Task: estimate the HSE06 result for hexagonal Mg₂Ga in P6̄2c.
Answer: DOS within ~0.4 eV of E_F 0.272 states/eV per atom

Q: What does r2SCAN give for TaPt3 in Pmmn (on the lattice of TaAu3)?
A: The DOS within ~0.4 eV of E_F is 0.587 states/eV per atom.

Q: What does HSE06 give for TiCu3Al8 in C222 (at 6 GPa)?
A: The DOS within ~0.4 eV of E_F is 0.274 states/eV per atom.

Q: What does optB88-vdW give for monoclinic Ir₈Ni₃ in C2/m (+0.75% uniaxial strain along [001])?
A: The DOS within ~0.4 eV of E_F is 1.214 states/eV per atom.

Task: estimate the HSE06+D3(BJ) result for TaW3Se7Te in P3m1.
Answer: DOS within ~0.4 eV of E_F 0.196 states/eV per atom

Task: estimate the HSE06 result for rhombohedral InCuO in R3̄m (remark: doubtful: the average over energy may be far from the value at the Fermi level itself, and can even change the other way).
Answer: DOS within ~0.4 eV of E_F 0.076 states/eV per atom

Q: What does vdW-DF give for C12H8AgN5S3 in C2?
A: The DOS within ~0.4 eV of E_F is 0.083 states/eV per atom.

Q: What does PBEsol give for monoclinic Ni₂Cu₄SnBi₇ in Pm?
A: The DOS within ~0.4 eV of E_F is 0.440 states/eV per atom.

Q: What does PBEsol give for tetragonal Ba₃CaTi₄O₁₀ in I4/mmm?
A: The DOS within ~0.4 eV of E_F is 0.365 states/eV per atom, the spin polarization near the Fermi level is 2.00 %, the VRH shear modulus G is 66.35 GPa, the Hill-averaged Young's modulus is 170.8 GPa, the elastic modulus C11 is 303.1 GPa and the elastic modulus C12 is 107.2 GPa.

Task: estimate the LDA result for trigonal SnIn₄Te₇ in P3̄m1 (on the lattice of SnSb4Te7).
Answer: DOS within ~0.4 eV of E_F 0.403 states/eV per atom

Q: What does GAM give for monoclinic ZrMoSn₂S₈ in C2/m (+2.4% uniaxial strain along [100])?
A: The DOS within ~0.4 eV of E_F is 0.473 states/eV per atom.

Q: What does HSE06 give for monoclinic WPS₅ in C2/c?
A: The DOS within ~0.4 eV of E_F is 0.262 states/eV per atom.

Q: What does r2SCAN give for Ti3VSiC2 in Cmcm (on the lattice of HfTi3SiC2)?
A: The DOS within ~0.4 eV of E_F is 0.469 states/eV per atom.

Q: What does PBEsol give for tetragonal TiAl₂ in I4₁/amd (+1% biaxial strain in the (001) plane)?
A: The DOS within ~0.4 eV of E_F is 0.461 states/eV per atom, the E_strain is 2.235 meV atom⁻¹ and the mean in-plane stress σ_∥ (positive = tensile) is 2.335 GPa.

Task: estimate the LDA result for tetragonal CuSn₂O₃ in P4mm.
Answer: DOS within ~0.4 eV of E_F 0.324 states/eV per atom

Task: estimate the WC result for monoclinic Sn₅Se₅S in Cm.
Answer: DOS within ~0.4 eV of E_F 0.395 states/eV per atom

Q: What does HSE06 give for Nb4W2Si3Ge in Immm?
A: The DOS within ~0.4 eV of E_F is 0.459 states/eV per atom.

Task: estimate the r²SCAN+D3(BJ) result for NbSe2 in P63/mmc (+3% uniaxial strain along [1-100], other dimensions held).
Answer: DOS within ~0.4 eV of E_F 0.618 states/eV per atom, E_strain 7.903 meV atom⁻¹ and stress along the uniaxial loading direction (positive for tension) 4.065 GPa

Task: estimate the r2SCAN result for tetragonal CrZn₃ in I4/mmm (spins ferromagnetic).
Answer: DOS within ~0.4 eV of E_F 0.410 states/eV per atom, spin polarization near the Fermi level -12.89 % and largest single-site spin moment (m_max) 3.489 Bohr magnetons

Q: What does HSE06 give for tetragonal BaLa₅Te₈ in I4̄?
A: The DOS within ~0.4 eV of E_F is 0.495 states/eV per atom.

Q: What does r2SCAN give for BaSr3Cd4Bi4S2 in Amm2 (at 3 GPa) (remark: doubtful)?
A: The DOS within ~0.4 eV of E_F is 0.276 states/eV per atom.

Task: estimate the PBEsol result for hexagonal La₆ZnCuAl₆Si₄ in P6̄2m.
Answer: DOS within ~0.4 eV of E_F 0.450 states/eV per atom

Task: estimate the vdW-DF2 result for Mg2CoCuN2 in Pmmm.
Answer: DOS within ~0.4 eV of E_F 0.326 states/eV per atom and largest single-site spin moment (m_max) 1.033 Bohr magnetons

Q: What does r2SCAN give for tetragonal Ni₉GaGe₂ in P4/mmm?
A: The DOS within ~0.4 eV of E_F is 0.623 states/eV per atom, the spin polarization near the Fermi level is -32.36 % and the largest single-site spin moment (m_max) is 0.317 Bohr magnetons.